| Compound | System | Theory | Remark | Nuclear quadrupole coupling constant C_Q of ⁶⁷Zn [MHz] |
|---|---|---|---|---|
| amorphous InGaZnO4 of low density (4.75 g/cm³) | Zn atom (bonded to 4 O at 1.90 to 2.16 Å) (the higher in coupling of 2 such), defect-free, quenched sample 1 | r²SCAN with semicore states | such values missed their lab check; a learned potential made the glass | 28.9 |